clean Cu(111), reaction [C2F3O2]* + HfCl4 → Cl* + [C2F3O2]HfCl3* at a full inhibitor layer of CF3COOH (bound by CF3COOH → C2O2F3* + ½ H2; 6.1 per nm²), less one molecule per cell,, in-plane cell area 1.48 nm² | rev-vdW-DF2//r2SCAN+rVV10 (remark: not checked against measurements) | energy of the adsorbed products relative to the separated reactants: -0.88 eV
the reaction AlF* → Al* + F* on Rh(111) | harmonic transition-state theory on rev-vdW-DF2 (remark: this method missed its lab check on barriers) | log10(k1/s⁻¹), forward step, T = 200 °C: -11.0 | log10(k1/s⁻¹), forward step, T = 300 °C: -6.9 | log10(k1/s⁻¹), forward step, T = 400 °C: -4.0 | common logarithm of the rate constant of the back reaction in s⁻¹ per site, at 300 °C and unit coverages: 11.9 | log10 of the reactive sticking probability at 300 °C: 0.0
hydroxylated WZ ZnO(10-10) (per nm²: 3.0 terminal OH, 3.0 μ-OH, 3.0 H2O), band of the bend of OH bonded to three Zn (the higher in wavenumber of 2 such; 4 modes per cell), 1.3 nm² per periodic cell | rev-vdW-DF2 (remark: such values missed their lab check in r2SCAN+rVV10) | intensity-weighted band center in the harmonic approximation: 1068 1/cm
Si-Si bond cleavage in Si(OH)3-SiH3 (a cluster model of silicon) by OH⁻ in aqueous solution, 2 additional explicit water molecules, 1 M etchant, associative mechanism | ωB97M-V/SMD//B3LYP-D4 (remark: this method missed its lab check) | relative Gibbs energy of the post-reaction complex (25 °C, separated reactants as zero): -127.6 kJ mol⁻¹
gaseous LaH3⁺, doublet, rearranged, cation of: lanthanum trihydride | ωB97X-D3(BJ) | vibrational wavenumber in the harmonic approximation (mode 1 out of 6, lowest first): 139 1/cm | vibrational wavenumber in the harmonic approximation (mode 2 out of 6, lowest first): 441 1/cm | vibrational wavenumber in the harmonic approximation (mode 3 out of 6, lowest first): 810 1/cm | vibrational wavenumber in the harmonic approximation (mode 4 out of 6, lowest first): 862 1/cm | vibrational wavenumber in the harmonic approximation (mode 5 out of 6, lowest first): 1559 1/cm | vibrational wavenumber in the harmonic approximation (mode 6 out of 6, lowest first): 3992 1/cm
a free-standing (110) film of 6 cation layers cut from tetragonal (P42/nmc) Hf0.5Zr0.5O2, indexed on a 3.6 × 3.6 × 5.2 Å cell, Hf and Zr in alternate planes, with 1 × (O replaced by 2 Cl) on each face per 26 Å² cell | one-shot HSE06 on r2SCAN+rVV10 orbitals and geometries (remark: not checked against measurements; the film left that phase as it relaxed, and what it became depends on the search; the k-mesh can miss a band edge) | average ionization potential of the two surfaces: 8.36 eV | E_vac − E_CBM averaged over both faces: 3.92 eV | calculated band-gap energy (counting any surface states): 4.44 eV
F-terminated Si(100)-(2×1) (one F per dimer atom), etch step (*Si)2(*SiF)Si• + CH3Cl(g) → (*Si)2(*SiF)SiCl + CH3(g) (the dangling bond taking Cl from CH3Cl), A_cell = 1.18 nm² | HSE06-D3(BJ)//r2SCAN+rVV10 with a CCSD(T) cluster correction (remark: this method missed its lab check on barriers; semilocal DFT tends to lower or remove radicals' barriers) | energy barrier from the adsorbed reactants to the transition state: 0.57 eV | barrier height relative to the separated reactants: 0.23 eV | E(TS) − E(adsorbed products): 0.80 eV | overall activation energy (maximum energy rise from any state to any later state, desorption included): 0.57 eV
t-HfO2 (101) slab in vacuum (P42/nmc, 6 cation layers), indexed on a 3.6 × 3.6 × 5.2 Å cell, bare, doped with 2 N for O and 1 O vacancy per 45 Å² cell, dopants in the second cation layer | LDA on r2SCAN+rVV10 geometries (remark: the same calculation in r2SCAN+rVV10 missed its lab check; the doped film is only metastable; the doped film is only metastable with the dopants in the middle) | segregation energy E_seg relative to the slab center (negative = favorable): -0.582 eV per N
AlN(10-10), with one F on each top Al and one H on each top N, etch step *AlF + *NH + HF(g) → *AlF-F + *NH-H (HF splitting its H-F bond over AlF and NH), 0.93 nm² cell | r2SCAN+rVV10 (remark: not checked against measurements) | adsorption energy E_ads before reaction (negative = exothermic): -0.57 eV | product energy relative to the separated reactants: 0.85 eV
bilayer of α-In2Se3 (fourfold side down) on α-In2Se3 (fourfold side up) midway between AcBbA BcCaB and AcBbA CaAbC stacking, stacking listed bottom to top, anions in uppercase, under an out-of-plane electric field D/ε0, positive pointing up, fixed atomic positions | rev-vdW-DF2 (remark: not checked against measurements) | energy relative to AcBbA BcCaB stacking at -2 V/nm: 20.51 meV per unit cell | energy relative to AcBbA BcCaB stacking at -1 V/nm: 20.49 meV per unit cell | energy relative to AcBbA BcCaB stacking at -0.4 V/nm: 20.46 meV per unit cell | energy relative to AcBbA BcCaB stacking at 0 V/nm: 20.43 meV per unit cell | energy relative to AcBbA BcCaB stacking at 0.4 V/nm: 20.39 meV per unit cell | energy relative to AcBbA BcCaB stacking at 1 V/nm: 20.32 meV per unit cell
cubic BN, interstitial H, q = -1, without phonon-carrier scattering | PBEsol (partly with r2SCAN force constants) + T-matrix and Boltzmann transport (remark: the same calculation in r2SCAN missed its lab check on dopants that give free carriers; the defect's scattering is probably a little low) | lattice thermal conductivity (LTC) with 1 × 10^17 defects/cm^3 at room temperature: 867 W/m-K | phonon heat conductivity for 1 × 10¹⁸ defects per cubic centimetre at room temperature: 851 W/m-K | κph (T = 300 K, n_def = 1 × 10¹⁹ cm⁻³): 737 W/m-K | 300 K lattice thermal conductivity at a defect density of 1E20 cm-3: 436 W/m-K | phonon heat conductivity for 1 × 10²¹ defects per cubic centimeter at room temperature: 196 W/m-K
S substituting for Ni at the Σ3 (111)[1-10] symmetric tilt grain boundary in fluorite NiSi2, one solute atom per 0.88 nm² | r²SCAN (remark: not checked against measurements) | ΔW_sep per solute atom (Rice-Wang), solute at the most stable site of either fracture surface, negative for embrittlement: -1.22 eV | change in the Griffith work of interfacial separation due to the solute (most stable site on either fracture surface): -0.22 J/m2 | solute segregation energy to the free surface of NiSi2, substitutional bulk reference, most favourable site on either fracture surface (negative favours segregation): -3.68 eV
entrance-channel complex of the gas-phase RhH(CO)4 + OH → Rh(CO)4 + H2O abstraction, multiplicity = 2 | ωB97X-D3(BJ) | rhodium–hydrogen distance for the bond that the reaction cleaves: 1.57 Å | Rh–H Mayer BO (bond cleaved in the reaction): 0.82 | O-H internuclear distance for the bond formed in going from reactants to products: 3.01 Å | Mayer bond index of the O-H bond that the reaction creates: 0.00
hydroxylated monoclinic ZrO2(-111), with 4.5 bridging OH per nm², H2O adsorbed on a full inhibitor layer of acetylacetone (enol) (bound by Hacac + OH* → C5H7O2* + H2O; 3.0 per nm²), 1.33 nm² cell | r2SCAN+rVV10 (remark: this method missed its lab check on layers' densities and losses) | adsorption energy of the intact molecule, negative when bound: -0.88 eV
gaseous Pt(MeCp)Me3 | PBE0-D3(BJ) | minimum Pt-C distance from the central atom to a ligand: 2.051 Å | d_max(Pt-C), center to ligand: 2.331 Å | q(Pt) of the central atom, IAO: 1.02 e | QTAIM charge on the central Pt: 0.53 e
gaseous TiC10H30N6Si, the monomer of Ti2(C6H18N4Si)2(NMe2)4 (C6H18N4Si has SMILES CN(C)[Si]([N-2])(N(C)C)N(C)C), from the crystal with space group P-1, 1 formula unit per primitive cell | rev-vdW-DF2 | dipole moment: 3.56 D | lowest harmonic vibrational wavenumber: 13 1/cm
MgO (space group Fm-3m), substitutional Sn impurity at the Mg site, charge state +2, free-carrier scattering neglected, defect concentration 1 × 10²⁰ cm⁻³ | r2SCAN + T-matrix and Boltzmann transport (remark: this method missed its lab check on dopants that give free carriers; the defect's scattering is probably a little low) | lattice thermal conductivity at room temperature with a boundary scattering length of 20 nm: 16.0 W/m-K | lattice thermal conductivity at room temperature with a boundary scattering length of 100 nm: 24.0 W/m-K | lattice thermal conductivity at room temperature with a boundary scattering length of 1000 nm: 31.2 W/m-K
F at the Rh(111)/TaN(0001) coincidence interface with Ta-terminated WC-type TaN, substituting for Rh 0.4 Å from the interface plane, towards the TaN, one solute atom per 1.00 nm², matched at 16:13 surface cells, rotated by 13.9°, TaN strained by 1.5% and 1.5% | r²SCAN (remark: not checked against measurements; an idealized interface, with no sites tried inside the TaN; the solute relaxes over 1 Å off that site) | energy change on moving the solute from a substitutional site in bulk Rh to the segregation site: -1.53 eV
COOH(ads) on Cl-precovered Mo(110) with an Cl areal density of 5.3 × 10^14 cm⁻², slab cell with a surface area of 1.12 nm² | rev-vdW-DF2 (remark: this method missed its lab check on clean surfaces) | E_form (ref. H2O(g), CH4(g), H2(g)): 0.96 eV | adsorption energy relative to that on the clean surface (positive = destabilized): 0.41 eV
aqueous In-N scission with HCl as the etching species (In(OH)2(H2O)-NH2 cluster for InN), pathway with the new ligand coordinating to the metal first, 3 additional explicit waters, preformed etchant complex at 1 mol/L | r2SCAN-D4/SMD//B3LYP-D4 (remark: this method missed its lab check; includes the metal's uptake of water; the metal may hold too few waters) | reactant-complex free energy at 25 °C, referenced to the free reactants: -48.6 kJ mol⁻¹ | free energy of the In–Cl bond-forming transition state TS1 relative to the isolated reactants at 25 °C: -40.0 kJ mol⁻¹ | Gibbs energy with respect to the infinitely separated reactants of the intermediate with the bond intact and a new group other than water coordinated to the metal at 25 °C: -73.4 kJ mol⁻¹ | ΔG of TS2 vs. separated reactants (In–N cleavage, 25 °C): -26.0 kJ mol⁻¹ | relative Gibbs energy of the post-reaction complex (25 °C, separated reactants as zero): -54.0 kJ mol⁻¹
F monomer on Pd(111) | GGA-PBEsol | shortest distance to an Pd atom at the most stable adsorption site: 2.22 Å | zad − z_top(clean) at the lowest-energy site: 1.49 Å | Bader charge at the most stable site: -0.59 e | absolute value of the Hirshfeld-projected spin moment on the adatom, most stable site: 0.00 Bohr magnetons
reaction CH2OH* → CH2* + OH* on Si-terminated PtSi(011) (axes b < a < c) | harmonic transition-state theory on rev-vdW-DF2 (remark: this method missed its lab check on barriers) | log10(k1/s⁻¹), forward step, T = 200 °C: 6.2 | log10(k1/s⁻¹), forward step, T = 300 °C: 7.3 | log10(k1/s⁻¹), forward step, T = 400 °C: 8.0 | common logarithm of the rate constant of the back reaction in s⁻¹ per site, at 300 °C and unit coverages: -2.3
a-In-Zn-O (cation ratio In:Zn = 5:1), O atom (bonded to 2 In and 2 Zn; to 3 In and 1 Zn without the defect; 2.93 Å from the defect) at an O vacancy holding two H (charge 0; as two H on metals; the missing O was bonded to 4 In and 1 Zn; nearest metals Zn at 1.7 Å, In at 2.4 Å, In at 2.6 Å, In at 2.7 Å and In at 2.7 Å) | HSE06 on r2SCAN geometries (remark: such values missed their lab check; a learned potential made the glass) | ¹⁷O C_Q: -1.91 MHz
polar o-HfO2 co-doped on the cation sublattice with Lu (12.5%) and Ta (12.5%), zero pressure, one Hf24Lu4Ta4O64 SQS | HSE06 on r2SCAN+rVV10 geometries (remark: not checked against measurements) | calculated band-gap energy (counting any defect levels): 5.22 eV
bare copper(111) versus amorphous SiO2, OH coverage 4.1 nm⁻², initial uptake of bis(cyclopentadienyl)dihydridomolybdenum with no inhibitor, precursor supplied at 10 Pa | transition-state theory on rev-vdW-DF2//r2SCAN+rVV10 (no better than guessing on published processes) (remark: this method missed its lab check on sticking probabilities; first steps on ideal surfaces, not a film's selectivity; one patch of a glass that a learned potential made; the limits are for a further step that takes 1 s or no time; the slab has a lower form; this approach missed its lab check on selectivity; uptake on Cu(111) may be too high; uptake on SiO2 may be too high) | lower bound on the base-10 logarithm of the uptake rate on Cu(111) relative to SiO2 at 150 °C: 4.5 | lower bound on the base-10 logarithm of the uptake rate on Cu(111) relative to SiO2 at 250 °C: 4.4 | upper limit of log10 of the uptake rate on Cu(111) over that on SiO2 at 150 °C: 7.5 | upper limit of log10 of the uptake rate on Cu(111) over that on SiO2 at 250 °C: 6.8
alpha-quartz SiO2, complex of a substitutional Ge impurity at the Si site and a substitutional C impurity at the O site, charge -1, spin 1/2, about C1 symmetry, nucleus: Si with 3 O at 1.63 to 1.65 Å and 1 C at 1.76 Å, 1.76 Å from the atom with the most spin | DD-PBE0 on HSE06 geometries | integrated spin magnetization in the atom's Voronoi volume: 0.038 electrons
a-Al2O3 with an OH site density of 7.2 sites/nm², reaction O-H* + MoCl5 → O-MoCl4* + HCl, in-plane cell area 1.11 nm² | r2SCAN+rVV10 (remark: one patch of a glass that a learned potential made; other bonds change too; the slab has a lower form) | length of the new Mo-O bond in the product: 1.71 Å
gaseous GeCl4(NH3), name: amminetetrachlorogermanium | PBE0-D3(BJ)//ωB97X-D3(BJ) (remark: not checked against measurements; DFT may falsely share the charge between the ion's pieces) | first adiabatic ionization energy (cation fragmented but still loosely held together): 9.33 eV
RuCl2 adsorbed on Ru/Si-terminated CsCl-type RuSi(110) | RPBE//rev-vdW-DF2 (remark: the same calculation in rev-vdW-DF2 missed its lab check) | formation energy referenced to solid Ru and gas-phase HCl and H2: -0.33 eV
r-TiO2 (rutile phase), (100) film strained 25% of the way to the lattice of RhO2, space group Pnnm, the ideal rutile cell's axes | PBEsol on r2SCAN+rVV10 geometries (remark: this method missed its lab check) | electronic contribution to the permittivity along a: 7.53 | high-frequency dielectric constant along b: 7.50 | c-axis electronic dielectric constant: 8.88
GeH(GeH3)2-H oxidation at the Ge-H bond (Ge cluster model, oxidant: HO2⁻, solvent: water), no further explicit waters, etchant at 1 mol/L, one-step oxidation | r2SCAN-D4/SMD//B3LYP-D4 (remark: this method missed its lab check; with so few waters the separated reactants lie too high, so the etchant seems too reactive) | reactant-complex free energy at 25 °C, referenced to the free reactants: 23.0 kJ mol⁻¹ | free-energy barrier from the separated reactants for formation of the Ge–O and H–O bonds with cleavage of the Ge–H and O–O bonds at 25 °C: 52.4 kJ mol⁻¹ | relative Gibbs energy of the post-reaction complex (25 °C, separated reactants as zero): -349.6 kJ mol⁻¹
an O vacancy near the interface of amorphous ZrO2 on amorphous Al2O3, 2.0 Å into the amorphous Al2O3 from interface 2, at a site bonded to 3 Al + 1 Zr | HISS (remark: one site in one model; shallow levels aren't counted; includes a wider rearrangement of the stack; a lower structure may be missing) | stable defect charge at EF − EV = 0, with EV that of a-ZrO2: 2 e | defect charge state with the Fermi level at the conduction band edge of amorphous ZrO2: 0.00 e